La3ZrO (Pm-3m)
functional: r2SCAN+rVV10
volume: 26.0 Å³/atom

MgRhIn4 (I4/mcm)
functional: r²SCAN
volume: 21.6 Å³/atom

Ag2YZn3 (No. 191)
functional: r²SCAN
volume: 17.9 Å³/atom

Lu2PtSi2 (C2/m)
functional: r²SCAN
volume: 18.7 Å³/atom

La2URu2 (C2/c)
functional: r²SCAN
volume: 25.1 Å³/atom

GaO6Sc2V (No. 73)
functional: r2SCAN+U
volume: 11.0 Å³/atom

Tl24PbZn7Cl40 (I-4m2)
functional: HSEsol
volume: 27.8 Å³/atom

Mo2Ni3Si (No. 194)
functional: r²SCAN
volume: 12.0 Å³/atom

Ce2Cu2Mg (No. 127)
functional: r²SCAN
volume: 23.4 Å³/atom

MnFe7 (I4/mmm)
functional: r²SCAN
volume: 12.2 Å³/atom

Bi4Te5Se (Cm)
functional: r2SCAN+rVV10
volume: 34.0 Å³/atom

HoP5 (P21/m)
functional: r²SCAN
volume: 20.2 Å³/atom